Computed values

crystal & symmetry & system & expt. & method & remark & result \\
\hline
(11$\bar{2}$0) Sc$_{2}$SbTe surface & #166 & film 8.2 angstroms in thickness & - & HISS & doubtful: it includes the strain energy of another functional's geometry & surface energy 0.93 J m⁻² \\
Ag6AsPS6 & R3 & - & - & DFT-LDA & - & harmonic average of the effective mass of holes over crystal directions 0.581 m_e \\
NbMn$_{2}$Ge & #40 & - & - & GGA-PBEsol & - & mean atomic volume 12.9 Å³/atom \\
(110) Fr$_{2}$Se$_{3}$ surface & #36 & film 19.5 angstroms in thickness & - & TASK & - & ionization energy 3.59 eV \\
Hg$_{3}$MgTe$_{4}$ & #160 & - & - & OFR2 & - & calculated band gap E$_{g}$ 0.00 eV \\
Co4Cu & P-6m2 & Au substituting for Cu, 25% Au & - & HSE & doubtful: the cell isn't fully relaxed & DOS near E$_{F}$ (about ±0.4 eV) 0.323 states/eV per atom; spin polarisation near the Fermi level -28.73 %; total magnetization of the cell 31.42 μB; highest spin moment of any atom 2.193 μB \\
ZnSe & R3m & (11-20) surface, 6.0 Å film & ZnSe (F-43m): surface energy = 0.6 J/m² ((110) face, fracture energy, fracture experiments) & HISS & doubtful: it includes the strain energy of another functional's geometry & surface energy 0.42 J m⁻² \\
(100) NbHf$_{2}$TiO$_{8}$ surface & #65 & film 10.1 angstroms in thickness & - & GGA-PBEsol & - & surface energy 1.10 J m⁻² \\